Simulation summary

SCAN run on KAlS2 (space group C2) (remark: doubtful) finished: directional harmonic mean hole mass ⟨1/m_h*⟩⁻¹ = 2.522 mₑ
PBEsol run on AgCNSe (space group Pnnm) finished: directional harmonic mean hole mass ⟨1/m_h*⟩⁻¹ = 0.594 mₑ